DFT results

We ran GGA-PBEsol on rutile-type TiO₂ with 2 substitutional Ga on the Ti sublattice and 1 vacancy on the O sublattice per 8-formula-unit cell (most stable configuration found, (101)-oriented film pseudomorphic on MoO₂, P1 symmetry, axes of the ideal rutile cell) (remark: not checked against measurements; for one orientation of the dopants) and found that its lattice constant a is 4.624 Å, its lattice constant b is 4.848 Å, its lattice constant c is 2.935 Å, its volume per formula unit is 32.83 Å³ and its largest deviation of a cell angle from 90° is 2.4 degrees. When Si-site Cr (Cr(Si)) in β-trisilicon tetranitride in P6₃/m (spin-polarized, total moment 1 μB at charge state +1 and 2 μB at charge state 0) is calculated with r²SCAN (remark: from an extrapolated curve; such barriers missed their lab check, and real ones can be far lower), the classical capture barrier from the configuration-coordinate curves (hole capture at charge 0) is 0.02 eV and the Marcus capture barrier (hole capture at charge 0) is 0.02 eV. When the etch step (*O)SiF3 + PF5(g) → *OPF4 + SiF4(g) (PF5 breaking the last Si-O back bond; once the site has reacted with 2 HF) on α-cristobalite SiO₂(101) slab terminated by 4.9 single Si–OH groups per nm² of surface (cell area 1.63 nm²) is calculated with HSE06-D3(BJ)//r2SCAN+rVV10, the calculated gap of the thin slab with its surface states (before the step) is 7.73 eV, the highest occupied level of the slab (before the step, relative to vacuum) is -9.20 eV, the lowest unoccupied level of the slab (before the step, relative to vacuum) is -1.47 eV, the calculated gap of the thin slab with its surface states (after the step, with any gaseous product gone) is 7.72 eV, the highest occupied level of the slab (after the step, with any gaseous product gone, relative to vacuum) is -9.11 eV and the lowest unoccupied level of the slab (after the step, with any gaseous product gone, relative to vacuum) is -1.39 eV. We ran optB88-vdW//PBE0-D3(BJ) on the gas-phase reaction Ru(CH3)Cp(CO)2 → RuCp(CO)2 + CH3 (remark: not checked against measurements) and found that its reaction enthalpy at 298 K is 232.7 kJ/mol. We ran a collision-limit estimate on ωB97M(2)//PBE0-D3(BJ) on the gas-phase reaction ScCl2(NH2) → ScCl2 + NH2 (remark: not checked against measurements) and found that its log10 of an upper bound on the high-pressure rate constant in s⁻¹ (200 °C) is -29.0, its log10 of an upper bound on the high-pressure rate constant in s⁻¹ (300 °C) is -20.8 and its log10 of an upper bound on the high-pressure rate constant in s⁻¹ (400 °C) is -15.1. When an O atom (bonded to 3 In and 1 Ga; 3.35 Å from the defect) at interstitial H (charge -1; as a hydroxyl; nearest metals Ga at 2.5 Å, In at 2.7 Å, In at 2.9 Å, In at 2.9 Å and Zn at 3.0 Å) in amorphous InGaZnO₄ (a-InGaZnO₄) is calculated with r²SCAN (remark: such values missed their lab check; a learned potential made the glass; it may ionize in a larger cell; metals trap two of the electrons, and in HSE06 such forms are almost never as stable as charge +1; includes a lasting rearrangement of the glass), the quadrupole coupling C_Q of ¹⁷O is 1.99 MHz and the field-gradient asymmetry η is 0.84. When a Ga atom (bonded to 5 O at 1.88 to 2.02 Å) in amorphous indium-gallium oxide (2:1 In:Ga) (quenched, defect-free, sample ID 2) is calculated with r2SCAN with semicore states (remark: such values missed their lab check; a learned potential made the glass; the sign means little, as η is near 1), the quadrupole coupling C_Q of ⁷¹Ga is 7.2 MHz. When wurtzite GaN co-doped with Mg (25% of cation sites) and Sn (25% of cation sites) (cell and ions relaxed to zero stress, single Ga₂₄Mg₁₂Sn₁₂N₄₈ SQS cell) is calculated with r2SCAN+rVV10, the effective coordination number of Ga is 3.9, the mean bond length of Ga is 1.958 Å, the effective coordination number of Mg is 3.9, the mean bond length of Mg is 2.062 Å, the effective coordination number of Sn is 3.9 and the mean bond length of Sn is 2.058 Å. We ran HSE on a Ce substitutional (Ce(Si)) in diamond cubic elemental silicon (using elemental reference phases for the atomic chemical potentials) (remark: a hybrid suits this metal reservoir poorly; not checked against measurements) and found that its formation energy with Fermi level at valence band top (charge -1) is 2.57 eV. We ran HSE on Sn-substitutional B in freestanding ML 1T-SnS₂ (remark: a further charge may be stable; a charge is only barely stable) and found that its most stable charge with Fermi level in mid gap is 1 e, its highest stable charge is 2 e and its lowest stable charge is -1 e. When the gas-phase reaction SiMe3(NHEt) → SiMe3(NH2) + C2H4 is calculated with PBE0-D3(BJ) (remark: not checked against measurements), the reaction enthalpy at 298 K is 80.0 kJ/mol and the reaction entropy at 298 K and 1 bar is 157 J/(mol K). We ran rev-vdW-DF2//r2SCAN+rVV10 on the reaction [C5H7O2]* + MoCl5 → Cl* + [C5H7O2]MoCl4* at a full inhibitor layer of acetylacetone (enol) (bound by Hacac → C5H7O2* + ½ H2; 2.7 per nm²) on bare W(110) (1.48 nm² cell) (remark: not checked against measurements; other bonds change too) and found that its reaction energy (from the separated reactants to the adsorbed products) is -1.41 eV.